Calculated properties

* Sc6SiS5 in C2/m: PBEsol bulk elastic modulus 102 GPa
* K2AgAuSe2 in Amm2: r²SCAN bulk elastic modulus 34 GPa
* NbPdSi in P-62m: PET-OMat-S (machine-learned potential) bulk elastic modulus 186 GPa
* Mo6Ag in Fmmm: PET-OMAD-S (machine-learned potential) bulk elastic modulus 229 GPa
* Sr2CaAg6 in P6/mmm: PET-OMAD-S (machine-learned potential) bulk elastic modulus 44 GPa
* MgHgSi2As4 in Ama2: r²SCAN bulk elastic modulus 61 GPa
* BaMg2AuZn in I4mm: PBEsol bulk elastic modulus 43 GPa
* La4IrRh3Au2 in Cm: r²SCAN bulk elastic modulus 78 GPa